DFT results

1. Cu₂Ge₃O₈ in No. 12, (100) face, d_slab = 14.4 Å: hybrid DFT (HSE06) (remark: not the ground state) mean nearest-neighbor separation 1.874 Å, z_max − z_min of the slab's atomic positions 12.50 Å, minimum distance between any two atoms 1.824 Å
2. Te₂SeO₇, substitutional vanadium impurity at the Te site in a sheet, 1 out of 8: DFT (r2SCAN) E_vac − E_VBM 7.40 eV
3. Ta₄Re₂MoIr in No. 47: PET-OMAD-S (machine-learned potential) arithmetic mean of the Voigt and Reuss shear moduli 109.1 GPa, Hill Young's modulus E_H 287.4 GPa, highest Γ-point phonon frequency of the simulation cell 247.2 cm-1, Poisson's ratio from the Hill-averaged bulk and shear moduli 0.318, polycrystalline P-wave velocity 4.770 km s⁻¹, shear sound speed (polycrystalline) 2.465 km s⁻¹
4. VSnS₂Se₂ in No. 164: DFT (r2SCAN) density of states within about 0.4 eV of the Fermi energy 0.316 states/eV per atom, spin polarization around the Fermi energy 82.22 %, maximum spin magnetic moment on a single atom 1.369 μ_B
5. Zr₂VN₂ in No. 12: DFT (r2SCAN) formation energy per atom -1.53 eV atom⁻¹
6. Sr₃AsSb in No. 59, (100) face, d_slab = 4.7 Å: hybrid DFT (HSE06) E_vac − E_VBM 2.95 eV
7. RbSr₂O₆I in No. 148, substitutional Cl impurity at the I site (ClI), 1 out of 4: hybrid DFT (HSE06) lattice parameter a 6.185 Å, c 14.36 Å, average nearest-neighbor distance at the 6-coordinate dopant site 1.678 Å, change in average atomic volume -4.700 %
8. ordered ZrSe₁.₅Te₀.₅ in No. 9, atomically thin sheet, number of layers: 2: HSE06+D3 calculated bandgap energy 0.67 eV
9. Y7Pd2Se2 in Imm2, neutral Y vacancy (next to 2 Pd and 2 Se), 33-atom cell: DFT (r2SCAN) average outward displacement of the defect's nearest neighbors 0.068 Å, largest atomic shift in the host crystal 0.177 Å
10. Ba2SrAg6 in P6/mmm, Pb substituting for Ag, 5.56% Pb: DFT (r2SCAN) density of states within about 0.4 eV of the Fermi energy 0.424 states/eV per atom
11. cupric molybdate in No. 63, (110) face, d_slab = 9.6 Å: PET-OMat-S (machine-learned potential) surface energy per unit area 1.78 J/m^2
12. Y₂Nb₂C₃ in No. 2, neutral Y on the Nb site (YNb), 35-atom supercell: r2SCAN+D3(BJ)-ATM density of states within about 0.4 eV of the Fermi energy 0.410 states/eV per atom